Task: estimate the rev-vdW-DF2//r²SCAN+rVV10 result for the reaction NH2* + H2S → SH* + NH3 (surface group's replacement) on amorphous Si3N4 with 4.3 NH2 and 4.3 NH per nm² (in-plane supercell area of 1.16 nm²) (remark: not checked against measurements; includes a rearrangement after desorption; its edge-sharing tetrahedra may be unusually reactive; one patch of a glass that a learned potential made; the by-product is still bonded).
Answer: desorption energy of the gaseous product -0.26 eV

Task: estimate the r²SCAN+rVV10 result for the etch step (*Ge)2GeBr2 → the surface without it + GeBr2(g) (GeBr2 leaving; once the site has reacted with 1 Br2) on germanium (100) surface in the 2×1 reconstruction with one bromine atom at each end of every dimer (simulation cell of 1.28 nm²) (remark: this method missed its lab check on desorption; includes the strain of a crowded layer; one ligand starts as a bridge to another atom; other bonds change too).
Answer: desorption energy of the gaseous product 0.34 eV

Q: What does HSE06-D3(BJ)//r²SCAN+rVV10 give for the etch step (*O)2SiF2 + HF(g) + MeOH(g) → (*O)SiF3 + *OH + CH3OH(g) (HF breaking the Si-O back bond, with MeOH as the proton's relay) on α-quartz SiO2(0001) with 9.7 geminal silanols per nm² (1.44 nm² cell) (remark: not checked against measurements; a better way to the gas may need less)?
A: The desorption energy of the gaseous product is 0.45 eV.

Task: estimate the HSE06-D3(BJ)//r²SCAN+rVV10 result for the etch step (*Si)2(*SiH)Si(NH2) + HF(g) + HF(g) → (*Si)(*SiH)SiF(NH2) + *SiH + HF(g) (HF breaking the Si-Si back bond, with a second HF as the proton's relay) on Si(100)-(2×1), with one NH2 and one H on each dimer, and every NH2 on the same side of the row (1.18 nm² cell) (remark: not checked against measurements; a better way to the gas may need less).
Answer: desorption energy of the gaseous product 0.36 eV